Simulation summary

[r2SCAN molecular dynamics] clean Pt(111), one impact of a neutral 6.8 eV Xe atom, incident at 30° from the normal, on a line that passes 1.27 Å from Pt at the top and 1.59 Å from Pt at the top, slab at 0 K (remark: one trajectory, not a mean): E_kin of the remaining atoms at the final time step (403 fs) = 1.63 eV, change in potential energy ΔU at the end of the trajectory, t = 403 fs = 1.40 eV, accumulated damping loss E_damp to the surrounding solid at the last time step (t = 403 fs) = 1.35 eV
[r2SCAN molecular dynamics] adsorbate-free monoclinic HfO2(-111), one impact of a neutral 15 eV Ar atom, incident along the normal, aimed at a point 0.1 Å from the middle of the widest gap between the top atoms, on a line that passes 0.30 Å from O 2.0 Å below the top and 1.78 Å from Hf 1.5 Å below the top, slab at 0 K (remark: one trajectory, not a mean): E_kin of the remaining atoms at the final time step (184 fs) = 3.44 eV, change in potential energy ΔU at the end of the trajectory, t = 184 fs = 3.87 eV, accumulated damping loss E_damp to the surrounding solid at the last time step (t = 184 fs) = 0.50 eV
[r2SCAN molecular dynamics] clean W(100), one impact of a neutral 15 eV He atom, incident along the normal, on a line that passes 1.19 Å from W at the top and 1.11 Å from W 1.5 Å below the top, slab at 0 K (remark: one trajectory, not a mean): E_kin of the remaining atoms at the final time step (109 fs) = 0.51 eV, change in potential energy ΔU at the end of the trajectory, t = 109 fs = 0.79 eV, accumulated damping loss E_damp to the surrounding solid at the last time step (t = 109 fs) = 0.13 eV
[r2SCAN molecular dynamics] (0001) plane of graphite, one impact of a neutral 5 eV Ar atom, incident at 45° from the normal, on a line that passes 2.00 Å from C at the top and 1.01 Å from C at the top, slab at 0 K (remark: the total energy wasn't well conserved; one trajectory, not a mean): E_kin of the remaining atoms at the final time step (224 fs) = 1.25 eV, change in potential energy ΔU at the end of the trajectory, t = 224 fs = 0.59 eV, accumulated damping loss E_damp to the surrounding solid at the last time step (t = 224 fs) = 0.49 eV
[r2SCAN molecular dynamics] bare Si(100), with buckled dimers (p(2×2)), one impact of a neutral 25 eV Ar atom, incident along the normal, aimed at a point 0.1 Å from the highest Si atom, on a line that passes 0.10 Å from Si at the top and 1.82 Å from Si 1.4 Å below the top, slab at 0 K (remark: one trajectory, not a mean): E_kin of the remaining atoms at the final time step (443 fs) = 4.66 eV, change in potential energy ΔU at the end of the trajectory, t = 443 fs = 11.80 eV, accumulated damping loss E_damp to the surrounding solid at the last time step (t = 443 fs) = 7.63 eV
[r2SCAN molecular dynamics] clean Cu(111), one impact of a neutral 35 eV Ar atom, incident along the normal, on a line that passes 0.71 Å from Cu at the top and 1.90 Å from Cu at the top, slab at 0 K (remark: one trajectory, not a mean): E_kin of the remaining atoms at the final time step (178 fs) = 9.86 eV, change in potential energy ΔU at the end of the trajectory, t = 178 fs = 13.06 eV, accumulated damping loss E_damp to the surrounding solid at the last time step (t = 178 fs) = 6.06 eV
[r2SCAN molecular dynamics] amorphous SiO2 with 1.4 free OH per nm², one impact of a neutral 25 eV Ar atom, incident along the normal, aimed at a point 0.1 Å from the highest Si atom, on a line that passes 1.28 Å from O at the top and 1.96 Å from H 0.1 Å above the top, slab at 0 K (remark: one trajectory, not a mean; a learned potential made the glass): E_kin of the remaining atoms at the final time step (163 fs) = 8.19 eV, change in potential energy ΔU at the end of the trajectory, t = 163 fs = 11.87 eV, accumulated damping loss E_damp to the surrounding solid at the last time step (t = 163 fs) = 1.80 eV